DFT results

| Crystal | Space group | Theory | E_form [eV per atom] |
|---|---|---|---|
| VPtGa | I4mm | r2SCAN | -0.49 |
| Zr5GeN8 | I-4, tetragonal | PBEsol | -1.30 |